Computed values

## β-MoGe2 in I4/mmm, -2.4% biaxial strain in the (100) plane
WC results
density of states within about 0.2 eV of the Fermi energy: 0.216 states/eV per atom
⟨vF⟩: 3.973 10⁵ m/s
strain energy Es: 20.81 meV/atom
average in-plane stress (tensile positive): -9.855 GPa